DFT results

compound	space group	system	theory	remark	result	lab value
magnesium indium vanadium oxide (Mg$_{2}$InVO$_{6}$)	R3	neutral vacant In site (Va$_\text{In}$), supercell size: 40 atoms	PBEsol	-	total spin magnetic moment of the cell 3 μ_B; maximum local spin moment 0.512 μ_B	-
Al6NP4As	Pm	neutral Al vacancy (site 2 of 6), 24-atom cell	r2SCAN	-	calculated widest DOS gap near the Fermi level E$_{F}$ 0.688 eV; calculated E$_{LUMO}$ − E$_{HOMO}$ 0.000 eV	-
La$_{3}$Cu$_{4}$Zn$_{7}$ intermetallic	C2/m	neutral La antisite on the Cu site (LaCu) (9-fold site), 28-atom cell, chemical potentials of the pure elements	r2SCAN	-	defect formation energy 1.0 eV	-
MnFe$_{5}$PtPd intermetallic	Amm2	Ag incorporated on the Pd sublattice (AgPd), on 1 of 4 sublattice sites	PBEsol	doubtful: it relaxed to a cell whose proportions differ from the given one's by over 8%	N(E) within ~0.4 eV of E$_{F}$ 0.968 states/eV per atom; degree of spin polarisation around E$_{F}$ -28.52 %; total spin magnetic moment of the cell 69.54 μ_B; maximum local spin moment 3.255 μ_B	-
Heusler ScCu$_{2}$Ga	-	-	r2SCAN+SOC	-	ΔE$_{f}$ -0.4 eV/atom	-
half-Heusler ZrPdGe	-	(110) surface plane, 4.3 Å thick film	HISS	-	calculated minimum direct band gap 1.086 eV	-
V4Co3Ru	Im-3m	-	HSE06	-	N(E) within ~0.4 eV of E$_{F}$ 0.410 states/eV per atom; degree of spin polarisation around E$_{F}$ 70.45 %; maximum local spin moment 1.818 μ_B	-
Ca$_{2}$Pd$_{2}$In intermetallic	C2/c	-	HSE06	-	cell volume per atom 23 A^3/atom	-
chalcopyrite CuGaSe2	I-42d	(110) surface, 5.9 Å film	PBEsol+D3	-	ionization potential (IP) 5.3 eV	-
Ag$_{4}$In$_{5}$ intermetallic	C2/m	(100) surface plane, 10.0 Å thick film	v2-sregTM	-	electron work function 4.1 eV	-
Rh$_{2}$In$_{3}$ intermetallic	P$\bar{3}$m1	(0001) surface plane, 21.9 Å thick film	r2SCAN	-	specific surface energy 1.0 J/m²	-
Pt$_{2}$CuGa intermetallic	P4/mmm	neutral vacant Ga site (VGa), 32-atom cell, chemical potentials of the pure elements	PBEsol	-	defect formation energy 2.7 eV	-
yttrium manganese palladium silicide (YMnPdSi$_{2}$)	-	slab cut parallel to the (100) plane, about 8 Å thick, with rhenium in place of the outermost manganese	PBEsol	-	mean NN distance 2.485 Å; thickness between the outermost atoms 6.377 Å; substituent–host nearest-neighbor distance in the film 2.375 Å	-
HfPt$_{2}$Cu intermetallic	I4/mmm	-	PBEsol	without LO-TO splitting	highest optical phonon frequency at Γ 178 cm^-1	-
BaCdOPo	P63mc	(11-20) surface, 8.9 Å film	r2SCAN	-	electron affinity χ 2.6 eV	-
ordered Sr$_{0.25}$Ca$_{0.75}$Mg	P4/mmm	neutral vacant Ca site (VCa) (site 1 of 3), 32-atom cell, chemical potentials of the pure elements	PBEsol	-	defect formation energy 1.6 eV	-
Pb$_{4}$SnSe$_{2}$Te$_{3}$	Imm2	(100) surface plane, 8.9 Å thick film	r2SCAN+rVV10	-	ionization potential (IP) 4.8 eV	-
calcium zirconium phosphide (CaZrP$_{2}$)	R3m	-	LDA	-	N(E) within ~0.2 eV of E$_{F}$ 0.208 states/eV per atom; average band velocity magnitude at E$_{F}$ 5.004 10⁵ m/s	-
Na2HgF4	C2/m	(010) surface, 8.5 Å film	r2SCAN	-	ionization potential (IP) 6.4 eV	-
C2InNb4Si	P-6m2	Nb_i^{0} center, vs. pure elements, 32 atoms/cell	SevenNet-l3i5 (machine-learned potential)	-	defect formation energy 1.7 eV	-
Y$_{4}$RhNi intermetallic	C2/c	(110) surface plane, 12.4 Å thick film	HSE06	-	electron work function 3.2 eV	-
Ta$_{5}$Mo$_{4}$Ni intermetallic	P4/mmm	(110) surface plane, 9.0 Å thick film	HSE12s	-	electron work function 4.7 eV	-
ordered Mg$_{0.25}$Hg$_{0.25}$Zn$_{0.5}$Te$_{0.75}$Se$_{0.25}$	Cm	-	HSE06	-	mass density 5.662 g/cc; mean NN distance 2.603 Å; lattice parameter a 8.763 Å; unit-cell edge length b 8.722 Å; cell length c 7.647 Å; lattice angle β of the conventional cell 124.9 degrees	-
SrPtGe3	I4mm	-	r2SCAN	-	cell volume per atom 21 A^3/atom	-
Ba$_{4}$N$_{2}$HBr	R$\bar{3}$m	neutral vacant Ba site (VBa) (6-fold site), supercell size: 32 atoms	PBEsol	-	total spin magnetic moment of the cell 2 μ_B; maximum local spin moment 0.451 μ_B	-
ZB GaAs	-	Br substituting for As, 1 in 27	HSE06	doubtful: it includes the strain energy of another functional's geometry	ΔE$_{sub}$ 2.2 eV	-
chalcopyrite ZnSiP2	I-42d	Sn substituting for Si, 25% Sn	HSE03	-	calculated widest DOS gap near the Fermi level E$_{F}$ 1.846 eV; calculated E$_{LUMO}$ − E$_{HOMO}$ 1.846 eV	undoped ZnSiP2 (chalcopyrite, I-42d): band gap = 2.1 eV
LaScGeO$_{5}$	C2/c	-	MACE-MPA-0+D3(BJ) (machine-learned potential)	-	ΔE$_{f}$ -3.1 eV/atom	-
CrPt6Sb	P4/mmm	neutral Cr vacancy, 32-atom cell	HSE06	-	N(E) within ~0.4 eV of E$_{F}$ 0.431 states/eV per atom; degree of spin polarisation around E$_{F}$ 9.75 %; total spin magnetic moment of the cell 15.48 μ_B; maximum local spin moment 3.487 μ_B	-
molybdenum copper selenide (MoCu$_{3}$Se$_{4}$)	P$\bar{4}$3m	neutral vacant Se site (VSe), supercell size: 32 atoms	PBEsol	doubtful: the average over energy may be far from the value at the Fermi level itself, and can even change the other way	N(E) within ~0.4 eV of E$_{F}$ 0.586 states/eV per atom	-
La$_{4}$Sc$_{4}$Ge$_{4}$CN	Cmmm	-	optB88-vdW	doubtful: it includes the strain energy of another functional's geometry	ΔH$_{mix}$ relative to La$_{2}$Sc$_{2}$Ge$_{2}$N (I4/mmm) and La$_{2}$Sc$_{2}$Ge$_{2}$C (I4/mmm) -3.541 meV per atom	-
NdTlSe2	R-3m	-	MS0	not the ground state; doubtful: the cell isn't fully relaxed	cell volume per atom 31 A^3/atom	-